Calculated properties

HSE06 gives Ag$_2$AuAsSe$_4$ in I$\bar{4}$ a calculated band gap of 0.06 eV.